DFT results

Calculations on the reaction Si-Si + NH3 → Si-NH2 + H-Si of one molecule with one Si-Si bond in Si52N56H16 model of Si-rich a-SiN:H with 13% hydrogen content (at one 2.37 Å bond picked as typical, with the attacked Si bonded to 2 N and 2 Si, and the leaving Si to 1 H, 2 N and 1 Si at angles of 100°, 114° and 119° to the bond) with r2SCAN on r2SCAN+rVV10 geometries (remark: not checked against measurements; the glass is a bond-switching model) yield a pre-reactive complex energy relative to the separated reactants (free molecule and empty glass) of -0.34 eV.
Calculations on the reaction P=O + HCl → P(Cl)-OH of one molecule with one P=O bond in BPSG (Si28B6P4O75 model, Si:B:P = 14:3:2) (one site chosen for a low-lying TS, bond length 1.45 Å, attacked P neighbors: 4 O, double-bond O neighbors: 1 P) with r2SCAN on r2SCAN+rVV10 geometries (remark: not checked against measurements; the glass is a bond-switching model) yield a pre-reactive complex energy relative to the separated reactants (free molecule and empty glass) of -0.24 eV.